Calculated properties

| crystal | symmetry | method | onset of direct absorption at 1 per μm [eV] | calculated onset above band gap [eV] | onset of direct absorption at 10 per μm [eV] | direct absorption at 589 nm [per μm] | efficiency of an ideal solar cell 0.5 μm thick by direct absorption [%] |
|---|---|---|---|---|---|---|---|
| Sr(NO₂)₂·H₂O | #4 | r2SCAN shifted to the HSE06 gap | 4.21 | 0.01 | 5.98 | 0.00 | 0.0 |
| alpha-lead tin tetrafluoride | - | r2SCAN+rVV10 shifted to the HSE06 gap | 4.38 | 0.14 | 4.43 | 0.00 | 0.0 |
| AlN₂H₆I₃ | #12 | r2SCAN+rVV10 shifted to the HSE06 gap | 3.75 | 0.52 | 5.01 | 0.00 | 0.4 |
| NiHg₂Rb₃F₉ | #164 | r2SCAN+U shifted to the HSE06 gap | 4.28 | 1.30 | 5.32 | 0.00 | 0.2 |
| GaCmTeO₆ | #163 | r2SCAN shifted to the HSE06 gap | 4.73 | 0.15 | 5.53 | 0.00 | 0.0 |
| PHF₂ | #19 | r2SCAN+rVV10 shifted to the HSE06 gap | 4.34 | 0.03 | 4.35 | 0.00 | 0.0 |
| C₁₄H₁₄CuN₄O₈ | #2 | r2SCAN+rVV10 shifted to the HSE06 gap | 4.49 | 0.41 | 5.22 | 0.00 | 0.0 |
| AlLi₅Si₂O₈ | #5 | r2SCAN shifted to the HSE06 gap | 7.08 | 0.49 | 8.20 | 0.00 | 0.0 |
| Rb3TiCl6 | C2/c | r2SCAN+U+rVV10 shifted to the HSE06 gap | 4.68 | 1.84 | 4.94 | 0.00 | 0.6 |
| TaTlO₃ | #163 | r2SCAN shifted to the HSE06 gap+SOC | 3.66 | 0.92 | 4.16 | 0.00 | 0.5 |
| URa₂F₈ | #12 | r2SCAN+U shifted to the HSE06 gap | 4.72 | 1.11 | 7.12 | 0.00 | 0.0 |
| CuTeF6 | C2/c | r2SCAN shifted to the HSE06 gap | 3.18 | 0.10 | 3.18 | 0.00 | 2.8 |
| NaNi₄P₃O₁₂ | #58 | r2SCAN+U shifted to the HSE06 gap | 4.88 | 0.44 | 5.40 | 0.00 | 0.0 |
| MnZnMg₁₄O₁₆ | #123 | r2SCAN+U shifted to the HSE06 gap | 5.43 | 1.53 | 6.50 | 0.00 | 0.0 |
| NaC₂N₃ | #14 | r2SCAN shifted to the HSE06 gap | 4.80 | 0.02 | 5.05 | 0.00 | 0.0 |
| Sr₂PdO₈H₈ | #14 | r2SCAN shifted to the HSE06 gap | 4.18 | 0.13 | 4.34 | 0.00 | 0.0 |